Calculated properties

Task: estimate the r2SCAN result for Co4Ir5 (I4/mmm).
Answer: absolute value of the spin moment μS at the Co site (SOC included) 1.96 μ_B